DFT results

According to r2SCAN on HSE06 geometries, Nb on Ga's site in wurtzite GaN (P63mc) (charge +1, spin 1/2, about C1 symmetry, nucleus: Ga with 4 N at 1.93 to 1.96 Å, 3.28 Å from the atom with the most spin, the higher in isotropic coupling's size of 2 such) (remark: the isotropic part lacks core polarization; in a test radical the isotropic part was over 25% off the all-electron value) has a Fermi contact term for ⁶⁹Ga of 121 MHz and a dipolar hyperfine coupling T(⁶⁹Ga) (A∥ = A_iso + 2T) of 4.58 MHz.